Crystal & Symmetry & Theory & Remark & E_mix (ref. SiGe and SiC, both F-43m) [meV per atom] \\
\hline
Si2GeC & P-4m2 & GGA-PBEsol & doubtful: it includes the strain energy of another functional's geometry & 407.6 \\
cubic Si4Ge3C & P-43m & GGA-PBE & doubtful: it includes the strain energy of another functional's geometry & 268.9 \\